Computed values

Ir₃Rh₅Co₈ (P3m1, no. 156)
functional: HISS
remark: doubtful: the cell isn't fully relaxed
average DOS within approximately ±0.4 eV of the Fermi level: 0.386 states/eV per atom
spin polarisation in the vicinity of the Fermi level: -16.82 %
largest on-site spin moment: 2.503 μB

Ni4AgIn (F-43m), Au substituting for Ag, 1 in 4
functional: vdW-DF-cx
remark: not the ground state; doubtful
average DOS within approximately ±0.4 eV of the Fermi level: 1.058 states/eV per atom

Ga3B5N4As4 (Cm), neutral As-on-B antisite (site 1 of 5), 32-atom cell
functional: DFT (r2SCAN)
average DOS within approximately ±0.4 eV of the Fermi level: 0.077 states/eV per atom

zinc germanium arsenide (P-4m2, no. 115)
functional: DFT (PBEsol)
average DOS within approximately ±0.4 eV of the Fermi level: 0.079 states/eV per atom

IrPt7 (Fm-3m), neutral Ir-on-Pt antisite (next to 2 Ir and 10 Pt), 32-atom cell
functional: r²SCAN+SOC
average DOS within approximately ±0.4 eV of the Fermi level: 1.346 states/eV per atom

Sc₄Pt₂PdAg (R-3m, no. 166), neutral silver vacancy (V_Ag), 32 atoms per supercell
functional: DFT (PBEsol)
average DOS within approximately ±0.4 eV of the Fermi level: 0.732 states/eV per atom

Hf₂TiNbSi₈ (C222, no. 21), substitutional tantalum impurity at the hafnium site (Ta_Hf), 1 in every 8 substituted
functional: DFT (r2SCAN)
average DOS within approximately ±0.4 eV of the Fermi level: 0.246 states/eV per atom

CoPt2Al4 (C2/m)
functional: DFT (LDA)
average DOS within approximately ±0.4 eV of the Fermi level: 0.255 states/eV per atom